We ran PBEsol (partly with r2SCAN force constants) + T-matrix on a Mg_i center in 3C-SiC (net charge +2 e) (remark: not checked against measurements; the defect's scattering is probably a little low; a charged defect's resonance can depend on the cell's size) and found that its lowest resonant phonon-scattering frequency (sharp or broad, from the scattering phase shifts) is 12 THz.

We ran r2SCAN + T-matrix on a C_i center in diamond cubic Si (net charge: +1, unpaired electrons: 1) (remark: not checked against measurements; leaves out scattering by the defect's spin or reorientation) and found that its lowest resonant phonon-scattering frequency (sharp or broad, from the scattering phase shifts) is 2.7 THz.

We ran PBEsol (partly with r2SCAN force constants) + T-matrix on a Ga_Sn center in tetragonal rutile SnO2 (net charge -1 e) (remark: not checked against measurements; the defect's scattering is probably a little low; a charged defect's resonance can depend on the cell's size) and found that its lowest resonant phonon-scattering frequency (sharp or broad, from the scattering phase shifts) is 3.9 THz.

We ran HSE06 (partly with r2SCAN force constants) + T-matrix on W on In's site in ZnInGaO4 [R3m] (ordered model, charge +2, 1 unpaired electron) (remark: not checked against measurements; the defect's scattering is probably a little low; a charged defect's resonance can depend on the cell's size; leaves out scattering by the defect's spin or reorientation; the change in the bonds probably reaches beyond the atoms calculated; the real, disordered material conducts heat much less well) and found that its lowest resonant phonon-scattering frequency (sharp or broad, from the scattering phase shifts) is 2.2 THz.